Computed values

We ran PBEsol on r2SCAN+rVV10 geometries on a shorted capacitor of wurtzite AlN (0001) between Ti-ended TiN(111) electrodes (8 cation planes thick, rock-salt TiN strained to fit the film, abrupt single-domain model, with 1 N added for each outermost cation at its top interface, polarized toward the top interface) (remark: not checked against measurements; includes any change in the interface's reconstruction) and found that its formation energy with respect to the stoichiometric interface and N₂ at 0 K, without corrections is -2.56 eV per N added.